DFT results

| Crystal | Space group | Functional | Theoretical band gap [eV] |
|---|---|---|---|
| WTiSi2 | P2_1/m | r2SCAN | 0.00 |